antiperovskite Fe3PtN, C(N), doped with 12.5% carbon / HSEsol / net spin magnetic moment per cell: 74.51 Bohr magnetons / maximum site-projected spin moment: 3.021 Bohr magnetons
orthorhombic CuAsSe2 (Pnma, no. 62), Mn(Cu), doped with 6.25% manganese / rVV10 (remark: doubtful: the moment doesn't fit the electron count, so bands are partly filled on this k-mesh) / net spin magnetic moment per cell: 4.853 Bohr magnetons / maximum site-projected spin moment: 4.040 Bohr magnetons
hexagonal NaO (P6_3/mmc, no. 194), N(O), 1/16 substitution / PBEsol+SOC / net spin magnetic moment per cell: 1.001 Bohr magnetons / maximum site-projected spin moment: 0.457 Bohr magnetons / highest atom-resolved orbital moment mL in absolute value: 0.039 Bohr magnetons
Rb4In2S5 (P-1), N substituting for S (site 3 of 5), 5% N / DFT-r2SCAN / net spin magnetic moment per cell: 1 Bohr magnetons / maximum site-projected spin moment: 0.785 Bohr magnetons
hexagonal Nb3MnS6 (P6_322, no. 182), Cu(Mn), 1/4 substitution / DFT-HSE06 / net spin magnetic moment per cell: 13.56 Bohr magnetons / maximum site-projected spin moment: 4.410 Bohr magnetons
cubic Mn2CoAl (F-43m, no. 216), Hf(Mn) (next to 4 Co and 4 Mn), 1/16 substitution / GAM / net spin magnetic moment per cell: 61 Bohr magnetons / maximum site-projected spin moment: 3.649 Bohr magnetons
tetragonal MoOCl4 (I4, no. 79), P(O), 1/4 substitution / DFT (LDA) / net spin magnetic moment per cell: 1 Bohr magnetons / maximum site-projected spin moment: 0.191 Bohr magnetons
tetragonal Ni2CuAl3 (P4/mmm, no. 123), Mn(Cu), 1/4 substitution / DFT-r2SCAN (remark: doubtful) / net spin magnetic moment per cell: 3.294 Bohr magnetons
matlockite-type BaFBr (P4/nmm, no. 129), Se(Br), 1/8 substitution / DFT-PBEsol / net spin magnetic moment per cell: 1 Bohr magnetons / maximum site-projected spin moment: 0.682 Bohr magnetons
monoclinic InVO4 (C2/m, no. 12), Au(In) (site 1 of 2), 1/4 substitution / mTASK / net spin magnetic moment per cell: 2 Bohr magnetons / maximum site-projected spin moment: 0.925 Bohr magnetons
MnB2SnO6 (R-3), neutral Sn vacancy, 40-atom cell / r2SCAN+rVV10 / net spin magnetic moment per cell: 16 Bohr magnetons / maximum site-projected spin moment: 3.835 Bohr magnetons
rhombohedral MgSc2GeO6 (R3, no. 146), Sb(Ge), doped with 25% antimony / rev-vdW-DF2 / net spin magnetic moment per cell: 0.999 Bohr magnetons / maximum site-projected spin moment: 0.251 Bohr magnetons